Simulation summary

Formula  Symmetry  System  Functional  Remark  Result  experimental value
sodium metasilicate (Na2SiO3)  Cmc21, No. 36  -  r²SCAN+rVV10  -  mass per unit volume 2.70 g/cm3; decomposition energy (negative if stable) -48 meV atom⁻¹; crystal binding energy relative to isolated atoms 5.19 eV per atom  density = 2.61 g/cm³ (298 K)
N4Sc3Ta(10-1) surface  P2/c, No. 13  -  r2SCAN  -  surface energy 1.44 J m⁻²  -
Cd3S2Se  Imm2, No. 44  -  r2SCAN  -  bulk elastic modulus 57 GPa  -
BaDyCuTe3  Cmcm  -  HSE06  4f levels left out  calculated Eg^dir 1.47 eV  -
Al3ErN4O3SiSr  P63mc, No. 186  -  r²SCANh  4f levels left out  calculated VBM–CBM gap 3.65 eV  -
perovskite barium tin oxide  -  -  TASK  -  calculated difference between the minimum direct gap and the fundamental gap with the TASK functional 0.51 eV  -
NiGa2Se4  P-3m1  gap: own  r²SCAN, with independent particles  -  thickness for OD 3 at 193 nm 55 nm; film refractive index at 193 nm 2.07; film k at 193 nm 1.90  -
barium azide (Ba(N3)2)  P21/m, No. 11  -  HSE06, on the structure from r²SCAN+rVV10, of the electrons alone, at long wavelengths  -  n_HSE06 1.714; HSE06 birefringence 0.315  -